Simulation summary

Q: What does r2SCAN+rVV10 give for Hg3GeTe2F6 [P-3m1]?
A: The effective mass of electrons is 0.53 m_0.